Calculated properties

Ba8PdAu4 (space group R-3m)
functional: r²SCAN
plasma frequency ωp: 1.81 eV
rms electron group velocity at EF: 2.92 ×10⁵ m/s
product of electrical resistivity ρ and carrier mean free path λ: 48.3 ×10⁻¹⁶ Ω m²
ħω_p,min: 1.72 eV
plasma frequency along the direction where it is highest: 1.98 eV
product of resistivity and electron mean free path along the most favourable axis: 44.1 ×10⁻¹⁶ Ω m²

Ba3Ge16Rh4 (space group I4/mmm, no. 139)
functional: r²SCAN
plasma frequency ωp: 3.07 eV
rms electron group velocity at EF: 3.98 ×10⁵ m/s
product of electrical resistivity ρ and carrier mean free path λ: 22.3 ×10⁻¹⁶ Ω m²
ħω_p,min: 2.47 eV
plasma frequency along the direction where it is highest: 3.34 eV
product of resistivity and electron mean free path along the most favourable axis: 19.1 ×10⁻¹⁶ Ω m²

Sc2Mo2C3 (space group C2/m)
functional: r²SCAN
plasma frequency ωp: 2.64 eV
rms electron group velocity at EF: 3.77 ×10⁵ m/s
product of electrical resistivity ρ and carrier mean free path λ: 29.2 ×10⁻¹⁶ Ω m²
ħω_p,min: 2.08 eV
plasma frequency along the direction where it is highest: 3.26 eV
product of resistivity and electron mean free path along the most favourable axis: 18.9 ×10⁻¹⁶ Ω m²

BFe6Ge2 (space group P-62m, no. 189)
functional: r²SCAN
plasma frequency ωp: 3.19 eV
rms electron group velocity at EF: 2.82 ×10⁵ m/s
product of electrical resistivity ρ and carrier mean free path λ: 20.0 ×10⁻¹⁶ Ω m²
ħω_p,min: 2.94 eV
plasma frequency along the direction where it is highest: 3.30 eV
product of resistivity and electron mean free path along the most favourable axis: 19.9 ×10⁻¹⁶ Ω m²

ScZr2 (space group C2/c, no. 15)
functional: r²SCAN
plasma frequency ωp: 2.87 eV
rms electron group velocity at EF: 2.81 ×10⁵ m/s
product of electrical resistivity ρ and carrier mean free path λ: 18.3 ×10⁻¹⁶ Ω m²
ħω_p,min: 2.66 eV
plasma frequency along the direction where it is highest: 3.02 eV
product of resistivity and electron mean free path along the most favourable axis: 17.1 ×10⁻¹⁶ Ω m²

AuSi3Th2 (space group P-6m2, no. 187)
functional: r²SCAN
plasma frequency ωp: 4.11 eV
rms electron group velocity at EF: 6.14 ×10⁵ m/s
product of electrical resistivity ρ and carrier mean free path λ: 19.2 ×10⁻¹⁶ Ω m²
ħω_p,min: 2.36 eV
plasma frequency along the direction where it is highest: 4.75 eV
product of resistivity and electron mean free path along the most favourable axis: 15.0 ×10⁻¹⁶ Ω m²

LuNiAl4 (space group Cmcm)
functional: r²SCAN
plasma frequency ωp: 4.50 eV
rms electron group velocity at EF: 6.27 ×10⁵ m/s
product of electrical resistivity ρ and carrier mean free path λ: 16.5 ×10⁻¹⁶ Ω m²
ħω_p,min: 2.81 eV
plasma frequency along the direction where it is highest: 5.39 eV
product of resistivity and electron mean free path along the most favourable axis: 11.9 ×10⁻¹⁶ Ω m²

HfMgSc3 (space group P2_1/m, no. 11)
functional: r²SCAN
plasma frequency ωp: 1.59 eV
rms electron group velocity at EF: 1.53 ×10⁵ m/s
product of electrical resistivity ρ and carrier mean free path λ: 32.2 ×10⁻¹⁶ Ω m²
ħω_p,min: 0.81 eV
plasma frequency along the direction where it is highest: 2.35 eV
product of resistivity and electron mean free path along the most favourable axis: 15.5 ×10⁻¹⁶ Ω m²